First-principles data

crystal & symmetry & method & result \\
\hline
AlVCl$_6$ & No. 15 & r2SCAN+U+rVV10 & maximum spin moment within an atomic sphere 1.74 μB \\
C$_4$N$_5$S$_3$ & No. 2 & HSE06 hybrid DFT & calculated min. direct gap 1.26 eV \\
Li$_3$MnV(P$_2$O$_7$)$_2$ & No. 1 & HSE06 hybrid DFT & calculated E$_{gap}$ 3.30 eV \\
calcium carbonate-IIIb & No. 2 & HSE06 hybrid DFT & calculated min. direct gap 7.16 eV; calculated band gap in the presence of spin-orbit coupling 7.10 eV \\
C$_{16}$H$_8$Cl$_2$Cu$_2$N$_4$O$_2$ & No. 2 & r2SCAN+rVV10 & calculated E$_{gap}$ 0.26 eV \\
Ca$_2$Pd$_2$Zn$_3$ & No. 12 & r2SCAN meta-GGA & enthalpy of formation -0.57 eV/atom \\
V12Al3As & Pmmm & r2SCAN meta-GGA & enthalpy of formation -0.26 eV/atom \\
Ti$_4$RhPd$_3$ & No. 123 & r2SCAN meta-GGA & mean Bader basin volume V$_{Bader}$ of Ti 10.5 Å³; mean Bader basin volume V$_{Bader}$ of Rh 19.6 Å³; mean Bader basin volume V$_{Bader}$ of Pd 20.2 Å³ \\
YNi$_4$Cu & No. 187 & r2SCAN meta-GGA & smallest nickel–nickel separation d$_{min}$ 2.41 Å; shortest Ni–Cu distance 2.42 Å; shortest Y–Cu distance 2.81 Å \\
Y$_5$Cu$_2$In & No. 140 & r2SCAN meta-GGA & local magnetic moment on Cu 0.04 μB; local magnetic moment on In 0.05 μB \\
LaMg$_2$Zn & No. 216 & r2SCAN meta-GGA & mean Bader basin volume V$_{Bader}$ of La 27.3 Å³; mean Bader basin volume V$_{Bader}$ of Mg 17.5 Å³; mean Bader basin volume V$_{Bader}$ of Zn 33.3 Å³ \\
C$_{12}$H$_{12}$Br$_4$O$_2$ & No. 15 & r2SCAN+rVV10 & hole effective mass along [001] 3.1 m_e \\
elpasolite Cs2LiLaCl6 & Fm-3m & r2SCAN+rVV10 & mean Bader basin volume V$_{Bader}$ of Cs 38.2 Å³; mean Bader basin volume V$_{Bader}$ of Li 3.6 Å³; mean Bader basin volume V$_{Bader}$ of La 20.0 Å³; mean Bader basin volume V$_{Bader}$ of Cl 33.2 Å³ \\
Ir$_4$SnBi$_{12}$ & No. 204 & r2SCAN+rVV10 & shortest Ir–Bi distance 2.72 Å; shortest Sn–Bi distance 3.58 Å \\
ScFe$_2$Ge$_2$ & No. 139 & r2SCAN meta-GGA & occupation n_4p per Ge atom 3.3; mean energy of the filled germanium 4p states measured from the Fermi level -3.70 eV \\
CsKFe$_2$S$_4$ & No. 5 & r2SCAN+rVV10 & occupation n_5p per Cs atom 6.0; occupied Cs 5p band centre relative to the VBM -7.87 eV; occupation n_3p per K atom 6.0; occupied K 3p band centre relative to the VBM -13.84 eV; occupation n_3d per Fe atom 6.3; occupied Fe 3d band centre relative to the VBM -3.65 eV \\